First-principles data

HSE06-D3(BJ)//r2SCAN+rVV10 gives the reaction O-SiH3* + AcOH → O-SiH2(OAc)* + H2 (co-reactant's ligand exchange; following O-H* + SiH3(NiPr2) → O-SiH3* + HNiPr2; the grafted Si is bonded to one O of the surface) on α-cristobalite SiO2(101) with 4.9 single silanols per nm² (1.63 nm² cell) a theoretical pre-reaction bandgap of the thin slab with surface states included of 7.51 eV, a top of the slab's occupied states referenced to vacuum before the step of -8.86 eV, a slab ε_LUMO referenced to the vacuum level (before reaction) of -1.35 eV, a theoretical electronic gap of the thin slab model with its surface states in the TS structure of 5.47 eV, a theoretical gap between the highest occupied and lowest unoccupied levels of the reacted thin slab (surface states included, any gaseous product removed) of 6.83 eV and a slab HOMO energy vs. vacuum after reaction (any gas-phase product removed) of -8.31 eV.

r2SCAN+rVV10 gives the etch step *Si + *NH2 + HBr(g) → *Si-Br + NH3(g) (HBr turning NH2 into NH3; once the site has reacted with 2 HBr) on bare β-Si3N4(0001) (1.50 nm² cell) (remark: a ligand bridges two atoms, which the equation doesn't show; the surface is metastable, as it has a lower form) a theoretical post-step slab gap (thin slab, incl. surface states, free of gaseous products) of 2.81 eV.

HSE06-D3(BJ)//r2SCAN+rVV10 predicts that the reaction Al(CH3)2* + H* → AlCH3* + CH4(g) (elimination from an adsorbed fragment; the group's CH3 leaves with the other site's H) at two bonded surface atoms (Al-H and N-Al(CH3)2) on otherwise clean AlN(10-10) (1.23 nm² cell) (remark: its k-points omit Γ, so the gap may be too wide; the surface rearranged as it relaxed) has a theoretical pre-reaction bandgap of the thin slab with surface states included of 4.21 eV, a top of the slab's occupied states referenced to vacuum before the step of -6.65 eV, a slab ε_LUMO referenced to the vacuum level (before reaction) of -2.44 eV, a theoretical gap between the highest occupied and lowest unoccupied levels of the reacted thin slab (surface states included, any gaseous product removed) of 2.44 eV, a slab HOMO energy vs. vacuum after reaction (any gas-phase product removed) of -4.79 eV and an E_LUMO of the reacted slab vs. vacuum (any gas-phase product removed) of -2.35 eV.

HSE06-D3(BJ)//r2SCAN+rVV10 gives the etch step (*Ge)SiH2(OH) → *GeH + SiH(OH)(g) (SiH(OH) leaving) on (111)-oriented germanium in which every top surface atom carries one H atom (A_cell = 1.25 nm²) (remark: its k-points omit Γ, so the gap may be too wide) a theoretical pre-reaction bandgap of the thin slab with surface states of 1.82 eV, a highest occupied orbital energy of the initial slab on the absolute vacuum scale of -5.02 eV, a position of the slab's lowest empty level prior to reaction, with the vacuum level set to zero of -3.21 eV, a theoretical post-step slab gap (thin slab, incl. surface states, free of gaseous products) of 1.82 eV, a highest occupied energy level of the slab relative to vacuum after the reaction step and removal of any gaseous product of -4.87 eV and an E_LUMO − E_vac of the slab (after the step, any gaseous product desorbed) of -3.06 eV.

HSE06-D3(BJ)//r2SCAN+rVV10 predicts that the reaction Si-H* + InMe2(dmp) → Si-InMe(dmp)* + CH4 (ligand exchange on a hydrogen-ended surface; dmp = 3-dimethylaminopropyl) on H-terminated Si(100)-(2×1) with one H per dimer atom (A_cell = 1.18 nm²) (remark: its k-points omit Γ, so the gap may be too wide) has a theoretical pre-reaction bandgap of the thin slab with surface states included of 2.12 eV, a top of the slab's occupied states referenced to vacuum before the step of -5.50 eV, a slab ε_LUMO referenced to the vacuum level (before reaction) of -3.38 eV, a theoretical electronic gap of the thin slab model with its surface states in the TS structure of 2.04 eV, a theoretical gap between the highest occupied and lowest unoccupied levels of the reacted thin slab (surface states included, any gaseous product removed) of 2.12 eV and a slab HOMO energy vs. vacuum after reaction (any gas-phase product removed) of -4.62 eV.